## trigonal W3CrB8 [P3m1]
r²SCAN results
theoretical band-gap energy: 0.0 eV

## rhombohedral ordered Ge1.5Si1.5N4 [R-3m], +0.5% biaxial strain in the (0001) plane
GGA-PBE results
electron effective mass m*: 0.33 m_0

## orthorhombic TiSn3O8 [Immm], -4.5% uniaxial strain along [100], other dimensions held
PET-MAD-S 1.6 (machine-learned potential) results
E_strained − E_unstrained: 34.99 meV atom⁻¹
uniaxial stress (tension positive): -22.28 GPa

## orthorhombic ScHS2 [Cmc21]
PBE+D3(BJ) results
electron effective mass m*: 0.68 m_0

## tetragonal TeSe3 [P4/mmm]
MACE-MPA-0 (machine-learned potential) results
relative energy E_rel (reference: Cmmm ordering): 40.82 meV atom⁻¹

## monoclinic zinc metasilicate (ZnSiO3) [Cm], +2% uniaxial strain along [001], other dimensions held
GGA-PBEsol results
average nearest-neighbor distance: 1.741 Å
minimum first-shell distance around Si: 1.613 Å
largest Si–ligand distance in the first coordination shell: 1.872 Å

## PtNiGa2 [P4/mmm]
GGA-PBEsol results
remark: without LO-TO splitting
highest Γ-point phonon frequency: 227 cm^-1

## tetragonal Li2SrTa2S7 [I4/mmm]
PET-OMAD-S (machine-learned potential) results
enthalpy of formation: -1.2 eV per atom

## Y2FeAlO6 [Fm-3m], at 10 GPa
PBE+U results
largest local magnetic moment (spin contribution): 4.325 μ_B

## cubic VGe3 [Pm-3n], +0.8% uniaxial strain along [111]
SCAN results
density of states N(E) averaged over approximately EF ± 0.2 eV: 0.513 states/eV per atom
spin polarisation of the electronic states near the Fermi level: -5.62 %
largest local magnetic moment (spin contribution): 1.842 μ_B

## CdHgS2 [R3m]
GGA-PBE results
enthalpy of formation: -0.4 eV per atom

## orthorhombic Li2TaNbO6 [Pmm2]
SevenNet-l3i5 (machine-learned potential) results
softest optical mode frequency at q = 0 (negative if unstable): -155.4 cm^-1

## tetragonal trisodium phosphate (Na3PO4) [I-42m], on the lattice of Na3VO4
GGA-PBE results
average nearest-neighbor distance: 1.887 Å
mean distance d_avg of the 4 nearest atoms from the P site: 1.575 Å

## cubic ordered Al0.75Ga0.25As [P-43m], +4.5% biaxial strain in the (111) plane
GGA-PBE results
V/N: 25 A^3/atom

## monoclinic Mg2GeSiO6 [Cc]
SevenNet-l3i5 (machine-learned potential) results
V/N: 12 A^3/atom

## cubic VFe3N [Pm-3m]
WC results
remark: doubtful
density of states N(E) averaged over approximately EF ± 0.2 eV: 1.064 states/eV per atom
spin polarisation of the electronic states near the Fermi level: -3.18 %
largest local magnetic moment (spin contribution): 1.416 μ_B

## rhombohedral La2PtSnO6 [R-3]
GGA-PBEsol results
V/N: 14 A^3/atom

## ilmenite-type MgGeO3 [R-3]
revPBE results
remark: doubtful
hole effective mass mh* harmonically averaged over directions: 2.190 m_0

## orthorhombic ordered Sn0.25Si0.75O2 [Pmmm]
GGA-PBEsol results
enthalpy of formation: -2.4 eV per atom

## trigonal PbHgSeTe [P3m1]
GGA-PBE results
enthalpy of formation: -0.2 eV per atom

## zinc-blende hafnium nitride
GGA-PBE results
remark: doubtful
E − E_rocksalt: 250.3 meV atom⁻¹

## orthorhombic BiPb2TaO6 [Pmm2]
GGA-PBE results
V/N: 18 A^3/atom

## tetragonal Ba2SrTi3O9 [P4/mmm]
HSE06 results
theoretical band-gap energy: 3.1 eV

## spinel MgIn2O4 [Fd-3m]
GGA-PBE results
V/N: 14 A^3/atom